r2SCAN meta-GGA run on InY3Li4F16 (space group P-4) finished: G = 33 GPa, modulus of elasticity = 89 GPa
DFT (PBEsol) run on SrCaFe3RuSi4 (space group P4/nmm) finished: G = 69 GPa, modulus of elasticity = 167 GPa
r2SCAN meta-GGA run on TaLi4O4 (space group I4/m) finished: G = 43 GPa, modulus of elasticity = 111 GPa
r2SCAN+U run on MnNa4O4 (space group P-1) finished: G = 29 GPa, modulus of elasticity = 74 GPa
r2SCAN meta-GGA run on ThAl2YO5N (space group Pmc2_1) finished: G = 129 GPa, modulus of elasticity = 321 GPa
r2SCAN meta-GGA run on Co3Zr3GeSi2 (space group P-62m) finished: G = 93 GPa, modulus of elasticity = 232 GPa
r2SCAN meta-GGA run on TiSc2N3 (space group I4/mmm) finished: G = 184 GPa, modulus of elasticity = 437 GPa
r2SCAN+U run on nickel ferrite (NiFe2O4) (space group Pma2) finished: G = 74 GPa, modulus of elasticity = 196 GPa; vs experimental value: NiFe2O4 (Fd-3m): shear modulus 73.4 GPa (polycrystal, 298 K), Young's modulus 180 GPa
r2SCAN meta-GGA run on MnCoSn (space group Cmcm) finished: G = 58 GPa, modulus of elasticity = 146 GPa
r2SCAN+rVV10 run on Bi2Mg8Te5 (space group C2) finished: G = 14 GPa, modulus of elasticity = 38 GPa
r2SCAN meta-GGA run on LiAgFeNbO5 (space group C2) finished: G = 28 GPa, modulus of elasticity = 77 GPa
r2SCAN meta-GGA run on Ti5Mn2N8 (space group I4/mmm) finished: G = 172 GPa, modulus of elasticity = 418 GPa